DFT results

Formula; Case; Theory; Remark; Quadrupole coupling C_Q of ¹¹⁵In [MHz]; Field-gradient asymmetry η
a-In–Ga–Zn–O with cation ratio In:Ga:Zn = 3:2:1; "In atom (bonded to 6 O; to 5 O without the defect; 3.02 Å from the defect) at an O vacancy (charge 0; the missing O was bonded to 3 In; nearest metals In at 1.9 Å, In at 1.9 Å, In at 2.5 Å, In at 3.0 Å and Ga at 3.4 Å)"; r2SCAN meta-GGA; "such values missed their lab check, which had only other elements; a learned potential made the glass"; 383; 0.34